{"compound": "WNi₂", "space_group": "Cmcm", "system": "biaxially strained by +1% in the (001) plane", "method": "PBEsol", "calculated electronic band gap [eV]": 0.00}
{"compound": "MnNi₅", "space_group": "P6̄2m", "system": "biaxially strained by -2.25% in the (0001) plane", "method": "HSE06", "calculated electronic band gap [eV]": 0.00}
{"compound": "Sb₃Ga₃N₅As", "space_group": "P3m1", "method": "HSE06", "calculated electronic band gap [eV]": 0.00}
{"compound": "ErZnSn", "space_group": "P6₃/mmc", "method": "HSE06", "calculated electronic band gap [eV]": 0.00}
{"compound": "VW₄Ge₃", "space_group": "I4/mcm", "system": "with the lattice vectors of VW₄Si₃", "method": "r2SCAN", "calculated electronic band gap [eV]": 0.00}
{"compound": "Lu₆MoO₁₂", "space_group": "R3̄", "system": "with the lattice vectors of Sc₆MoO₁₂", "method": "r2SCAN", "calculated electronic band gap [eV]": 1.87}
{"compound": "Mn₂FeCoC₄", "space_group": "I4̄", "system": "uniaxial strain ∥ [001]: -2.4%", "method": "HSE06", "calculated electronic band gap [eV]": 0.00}
{"compound": "C₄Cl₃CoO₄Si", "space_group": "R3", "system": "uniaxial strain ∥ [112̄0]: +1.5%", "method": "HSE06+D3", "calculated electronic band gap [eV]": 5.42}